First-principles data

PBEsol predicts that KHO(010) (space group P2₁/c, no. 14) (thickness t = 3.9 Å) has an ionization potential of 4.15 eV.
LDA predicts that ordered Ga₀.₇₅Al₀.₂₅N(010) (space group Cm, no. 8) (thickness t = 6.3 Å) has an ionization potential of 6.19 eV.
LDA gives the (11-20) surface of KLaSSe (space group R3m) (10.8 Å film) an ionization potential of 4.55 eV.
PBEsol gives the (100) surface of Mg2CdZn2Se5 (space group Imm2) (8.2 Å film) an ionization potential of 5.91 eV.